Pd substituting for Cu in Ti3Ru2Cu [P4/mmm] (1 in 4) was studied in PET-OMat-S (machine-learned potential), where its substitution energy E_sub equals -0.85 eV.